Simulation summary

La7CoPt4 (space group Cm) by r2SCAN => C44 6.7 GPa, C55 13.0 GPa, C66 22.0 GPa, C15 0.0 GPa, C25 2.8 GPa, C35 1.5 GPa
IrSc2Y (space group #62) by r2SCAN => μ_0M_s 0.034 T, spin polarization at E_F -11 %
BaO6PdSe2 (space group #15) by r2SCAN => m_e* (DOS) 9.7 mₑ, N_c at 300 K 7.6e+20 cm⁻³, energy separation to the next conduction band 0.00 eV, hole effective mass m_p* 2.2 mₑ, hole density-of-states effective mass 2.2 mₑ, effective density of states in the valence band at 300 K 8e+19 cm⁻³
Au2PtZn2 (space group #65) by r2SCAN => ⟨ε_2^inter⟩ (800–2500 nm) 22
Cr6P4Ti (space group #187) by r2SCAN => ⟨V_Bader⟩(Ti) 10.2 Å³, ⟨V_Bader⟩(Cr) 10.4 Å³, ⟨V_Bader⟩(P) 16.7 Å³
MnZr8 (space group #139) by r2SCAN => number of electrons outside the atoms per formula unit 0.20
AtNaO3 (space group #62) by r2SCAN => shortest At–O distance 1.92 Å, shortest Na–O distance 2.32 Å
C16H14IN3O2 (space group #1) by r²SCAN+rVV10 => calculated E_g^dir (with SOC) 3.19 eV
Na2S4SrZn2 (space group #12) by r2SCAN => volume per atom 23.5 Å3/atom
ScOF (space group Pmmn) by r²SCAN+rVV10 => shortest Sc–O distance 2.05 Å, shortest Sc–F distance 2.10 Å
BaIn4Pt3 (space group #123) by r2SCAN => nearest-neighbour spacing d(Pt–Pt) 2.72 Å, shortest Pt–In distance 2.76 Å, shortest Ba–Pt distance 3.50 Å
K4LiCe3Se8 (space group R-3m) by r²SCAN+rVV10 => calculated electronic band gap 0.00 eV
CuMn2Se4 (space group #227) by r2SCAN => net magnetization 1.00 μ_B/atom
CuS7SiY3 (space group #173) by r2SCAN => bandgap (r2SCAN, SOC not included) 2.06 eV
CsF6NbRb (space group #163) by r2SCAN => 2p orbital population per F atom (occupied states) 5.6, occupied F 2p band center relative to the valence band maximum -6.36 eV
CsAgSe (space group Cmcm) by r²SCAN+rVV10 => V_zz at the Se nucleus -17.9 ×10²¹ V/m², Se-site field-gradient asymmetry parameter 0.92